Calculated properties

CuIn2PSe2 in I-4m2, (116) surface, ending in Se over CuIn2P by r2SCAN+rVV10 → isotropic surface stress f (tensile positive) 0.3 N/m
BaCu8P4 in I4/m, (350) surface, ending in Cu2P2 over BaCu4 by r2SCAN → isotropic surface stress f (tensile positive) 0.3 N/m